Simulation summary

According to r2SCAN meta-GGA, InPt8Fe2 (#12) has a resistivity–mean free path product along the worst axis of 20.5 ×10⁻¹⁶ Ω m² and a transport spin polarization of 41 %.

At the r2SCAN meta-GGA level, Ag4PdLa5 (#123) shows a computed bandgap energy of 0.0 eV.

At the r2SCAN meta-GGA level, SnIn6Mg (#123) shows a theoretical density of 6.78 g/cm^3.

According to r²SCAN+rVV10, HfMo2O8 (P-31c) has a ∂Eg/∂p of -12.6 meV/GPa, a computed derivative of the band gap with respect to ln V of 0.35 eV, a computed V(∂Eg^dir/∂V) of -0.09 eV and a bulk modulus B of 27.9 GPa.

According to r2SCAN meta-GGA, Sc2YS (#160) has an E_f of -1.0 eV atom⁻¹.

According to r2SCAN meta-GGA, TiPdZn6 (Amm2) has a N_3d(EF) of Ti in states/(eV·Ti atom) of 1.32, a N_4d(EF) of Pd in states/(eV·Pd atom) of 0.20 and a N_3d(EF) of Zn in states/(eV·Zn atom) of 0.009.

At the r²SCAN shifted to the HSE06 gap level, In2AgS3Cl (#166) shows a computed absorption onset energy minus bandgap of 0.24 eV, a threshold energy for direct absorption of 10 per micrometer of 3.32 eV, a direct-transition absorption coefficient α(589 nm) of 0.022 per μm and a photovoltaic efficiency limit of a 0.5 μm film from direct optical transitions of 16.1 %.

According to r2SCAN meta-GGA, Sc2RuGa (P4/mmm) has a zz component of the Sc electric-field-gradient tensor in its principal axis system of -0.13 ×10²¹ V/m², a scandium electric field gradient (EFG) asymmetry parameter of 0.00, a Sc quadrupolar coupling magnitude of 0.707 MHz, a highest zero-field quadrupole resonance frequency of the Sc nuclei of 0.152 MHz, a zz component of the Ru electric-field-gradient tensor in its principal axis system of 6.19 ×10²¹ V/m² and a ruthenium electric field gradient (EFG) asymmetry parameter of 0.00.